Computed values

A C(i) center in polar orthorhombic HfO2 [Pca2_1] was studied in HSE06 hybrid DFT (remark: a lower state may be missing; a charge may not be stable; the host's gap may be too narrow; this method missed its lab check), where its (1−/2−) CTL above the VBM equals 3.85 eV and its (1−/2−) CTL below the CBM equals 2.23 eV. An Al(i) center in zircon-type HfSiO4 was studied in G0W0@r²SCAN + r²SCAN relaxation energies (remark: a lower state may be missing; the guest may have taken a host atom's site; the carriers may be the host's own; a charge may not be stable; the host's gap may be too narrow; the carriers probably lie mostly on the host's atoms; not converged with the cell's size; not checked against measurements), where its (1−/3−) CTL above the VBM equals 7.17 eV. Within r2SCAN meta-GGA, F on O's site next to F on O's site in alpha-quartz SiO2 [P3221] (in its lowest form at each charge) (remark: the pair may not be bound; its two charges lie on unlike sites or axes; not checked against measurements) is found to have a (2+/0) CTL above the VBM of 2.55 eV, a pressure derivative of the (+2/0) level position above the valence-band maximum of 62 meV/GPa and a pressure coefficient of the (+2/0) transition level relative to the conduction band, as depth below the CBM of 31 meV/GPa. Within r2SCAN meta-GGA, a substitutional nitrogen impurity (N_O) in an amorphous oxide of In and Zn in the atomic ratio 1:5 (on a fourfold-coordinated O site with Zn (2.02, 2.04, 2.05 Å) and In (2.30 Å) neighbors in the pristine host) (remark: a learned potential made the glass; not checked against measurements, and a related check on crystals missed; one site in one model) is found to have a (1+/1−) CTL above the VBM of 0.51 eV. Within r2SCAN meta-GGA, an Os(Si) center in β-Si3N4 (net magnetization 2 μB (q = -4), 1 μB (q = -5), metastable geometry for q = -5) (remark: one charge is never the lowest (negative U); the spin is unsure; an unsure charge correction; this method missed its lab check) is found to have a (4−/5−) CTL above the VBM of 4.62 eV and a (4−/5−) CTL below the CBM of 0.37 eV. Within r²SCAN+rVV10 + SOC, Se-substitutional Ge in freestanding ML 2H-WSe2 (remark: such values missed their lab check) is found to have a (1+/0) CTL above the VBM of -0.39 eV, a (1+/0) CTL below the CBM of 1.80 eV, a vacuum-aligned ε(+1/0) of -5.48 eV, a (0/1−) CTL above the VBM of 0.51 eV, a (0/1−) CTL below the CBM of 0.91 eV and a vacuum-aligned ε(0/-1) of -4.58 eV. Within r2SCAN meta-GGA, the V(Al)-Y(Al) complex in AlN (net magnetization 2 μB (q = +1), 3 μB (q = 0), metastable geometry for q = 0) (remark: the same atoms are lower as another defect; a lower electronic state was found; this method missed its lab check) is found to have a (1+/0) CTL above the VBM of 2.72 eV and a (1+/0) CTL below the CBM of 2.19 eV. Within HSE06 hybrid DFT, a N(i) center in tetragonal rutile SnO2 (remark: a lower state may be missing; a charge may not be stable; the host's gap may be too narrow; this method missed its lab check) is found to have a (2+/1+) CTL above the VBM of 1.62 eV, a (2+/1+) CTL below the CBM of 1.24 eV, a (1+/0) CTL above the VBM of 1.77 eV and a (1+/0) CTL below the CBM of 1.10 eV.